[r2SCAN + T-matrix and Boltzmann transport] Si, Al at an interstitial site (Al_i), charge state +2, 1 unpaired electron, free-carrier scattering neglected, defect concentration 1 × 10²⁰ cm⁻³ (remark: this method missed its lab check on dopants that give free carriers; leaves out scattering by the defect's spin or reorientation): suppression of the phonon thermal conductivity at 300 K = 34 %, extra thermal resistivity at T = 300 K = 3.1 m K/kW
[harmonic transition-state theory on optB88-vdW//rev-vdW-DF2] the reaction Ni(acac)2* → Ni(CH3C(O)CC(CH3)O)(acac)* + H* on Al/Ni-terminated NiAl(110) precovered with 1.2 acac per nm², 1.64 nm² cell, acac: acetylacetonate (remark: the same calculation in rev-vdW-DF2 missed its lab check on clean surfaces' barriers; the barrier may be far too high, as the path may not begin at the reactant's lowest pose; may be too fast, as any rise to the separated fragments isn't counted): log₁₀ of the forward rate constant k_f (s⁻¹) at 200 °C = -8.3, log₁₀ of the forward rate constant k_f (s⁻¹) at 300 °C = -4.7, log₁₀ of the forward rate constant k_f (s⁻¹) at 400 °C = -2.1
[LAK on r2SCAN geometries] a-InGaO (In:Ga = 2:1), Ga atom (bonded to 4 O; 3.05 Å from the defect) at interstitial H (charge -1; as H on metal; nearest metals In at 1.9 Å, In at 2.3 Å, Ga at 3.0 Å, Ga at 3.1 Å and In at 3.2 Å) (remark: such values missed their lab check; a learned potential made the glass; usually not the lowest form at this charge): ⁷¹Ga QCC (C_Q) = -14.0 MHz
[CCSD(T)//ωB97X-D3(BJ)] gas-phase ion-pair formation e⁻ + Pt(MeCp)Me → Pt(MeCp)⁺ + CH3⁻ + e⁻ (remark: not checked against measurements; a ground state's spin is unsure): 0 K thermochemical threshold energy = 9.60 eV
[ωB97M-V//ωB97X-D3(BJ)] gas-phase insertion pathway from TiBr4 + GeH2 to Ti(GeH2Br)Br3: Eckart tunneling correction factor for the highest transition state at 100 °C = 1, Eckart tunneling correction factor for the highest transition state at 200 °C = 1, Eckart tunneling correction factor for the highest transition state at 300 °C = 1, Eckart tunneling correction factor for the highest transition state at 400 °C = 1
[r2SCAN+rVV10] (Er, H) co-doped rutile TiO2 (1 Ti-site Er and 1 interstitial H in 16 f.u.), lowest-energy configuration in the search, zero-stress geometry, symmetry P1, a ≤ b along the parent rutile axes (remark: not checked against measurements; the rutile cell can't hold a distortion that may lower it; the cell is polar, so this may be a frozen ferroelectric's response; undoped rutile TiO2 comes out much too soft; includes local shifts around the defects): ionic contribution to the polarization based on formal charges = 6.7 μC cm⁻²
[r2SCAN+rVV10] fluorinated (10-10) facet of wurtzite-phase ZnO carrying 11.9 F per square nanometre, ligand transfer F* + AlCl(CH3)2 → CH3* + AlFCl(CH3), which hands CH3 to a top Zn atom (originally bonded to 4 F and 1 O), in-plane supercell area: 1.34 nm2 (remark: this method missed its lab check on barriers; a higher saddle may lie on the way; a lower path may exist; a more strongly bound state lies off this path; the surface is metastable, as it has a lower form): effective barrier including desorption, defined as the largest rise from any state to a later state = 2.01 eV
[r²SCAN] ordered Hf0.5Zr0.5O2 (space group #7), N atom occupying an O lattice site paired with a C atom occupying an O lattice site (N_O–C_O), polar orthorhombic phase, Hf and Zr in alternate (001) planes, charge +3, at a 4-fold site of O and a 3-fold site of O, C1 symmetry, atom: the defect's C, with 1 N, 1 O, 2 Hf and 1 Zr as neighbours (remark: the structure may be metastable in r2SCAN): on-site force constant along the stiffest axis (all other atoms fixed) = 52.6 eV/Å², on-site IFC (intermediate axis, other atoms fixed) = 35.4 eV/Å², on-site force constant along the softest direction (all other atoms fixed) = 8.72 eV/Å²
[RPBE ΔSCF on r2SCAN+rVV10 geometries] bare Ru(0001), surface Ru atom (bonded to 9 Ru, and to 2 C of the adsorbate; 0.1 Å above the adsorbate-free surface's top heavy atom) beside intact adsorbed 2,2,6,6-tetramethyl-3,5-heptanedione (enol), coverage 0.63 per nm² (remark: its lab check passed, but had no case like this): Ru 3d5/2 binding energy (referenced to the Fermi level, calibrated to one measured line) = 279.70 eV, XPS chemical shift of Ru 3d5/2 from the substrate component = -0.29 eV
[ωB97M-V/SMD//B3LYP-D4] the first intermediate in the aqueous cleavage of the Zr-O bond of Zr(OSiH3)2(OH)-OSiH3 (a cluster model of a silicate of Zr) by HCl, 3 further explicit waters, etchant at 1 mol/L, its parts already together, a path on which the metal first binds the new group; at this point: with the bond whole and a new group other than water on the metal: Wiberg bond index (WBI) for the Zr-O bond to the departing group = 0.83, intrinsic atomic orbital (IAO) charge on the Zr center = 1.62 e, net atomic charge of the leaving O from IAO population analysis = -0.93 e, WBI(Zr–Cl, new bond) = 0.57
[HISS + one-dimensional multiphonon theory with HSE06 coupling] rutile (TiO2), Pd atom occupying a Ti lattice site (Pd_Ti), spin-polarized, total moment 0 μB at charge state 0 and 1 μB at charge state -1 (remark: depends on the cell's size; the host also self-traps holes; other routes probably dominate; such values missed their lab check badly, and real capture can be far faster): direct multiphonon hole capture cross-section at 300 K, charge state -1 = 3.1e-21 cm²
[HSE] GaN, Sr atom occupying a Ga lattice site (Sr_Ga), charge +1, spin 1, about Cs symmetry, nucleus: Ga with 4 N at 1.93 to 1.95 Å, 4.64 Å from the atom with the most spin, mean of 2 alike (remark: rough, as it's sensitive to the k-mesh; the isotropic part lacks core polarization): ⁶⁹Ga A-tensor eigenvalue of least magnitude = -0.55 MHz, intermediate-magnitude principal value of the ⁶⁹Ga hyperfine tensor = -5.06 MHz, largest-magnitude principal value of the ⁶⁹Ga hyperfine tensor = -5.21 MHz
[rev-vdW-DF2 with spin-orbit coupling] an antiparallel bilayer of MgBr2 on ZrSe2 in AbC BaC stacking, sites lettered from the bottom, anions in capitals, strained to a common lattice (remark: not checked against measurements): computed VBM–CBM gap = 0.32 eV
[RPBE on r2SCAN geometries] Ti2N (space group #136), Rh atom occupying a N lattice site (Rh_N), Δμ_i ≤ 0 and vacancy E_f ≥ 0 as the only bounds on the rich limits, no limits from other compounds (remark: not checked against measurements): defect formation energy of dissolved Rh, Ti-rich chemical potentials, bulk Rh reference = 2.45 eV, defect formation energy of dissolved Rh, N-rich chemical potentials, bulk Rh reference = 6.00 eV
[RPBE + harmonic transition-state theory on rescaled r2SCAN geometries and vibrations] an extra O atom in amorphous Ni55W45, mean over cells, no tunneling (remark: not checked against measurements; the glass itself settled at a site, which makes this unsure; a cell of the glass isn't fully settled; the settled glass's own saddles weren't calculated, which makes the barrier unsure; a most stable site has a host atom moved to another place, and a lower one may have been missed; for H in metallic glasses such barriers are mostly above the measured ones; a learned potential made the glass; may be off by several orders of magnitude): log₁₀(D/m² s⁻¹) at 25 °C = -37.8, log₁₀(D/m² s⁻¹) at 100 °C = -31.6, log₁₀(D/m² s⁻¹) at 400 °C = -20.6
[LAK on r2SCAN geometries] a-InGaO (In:Ga = 1:1), O atom (bonded to 1 In and 2 Ga; 2.85 Å from the defect) at an O vacancy (charge 0; the missing O was bonded to 3 In and 1 Ga; nearest metals Ga at 1.6 Å, In at 2.1 Å, In at 2.3 Å, In at 2.6 Å and In at 3.2 Å) (remark: such values missed their lab check; a learned potential made the glass): ¹⁷O NMR quadrupolar coupling parameter C_Q = 4.36 MHz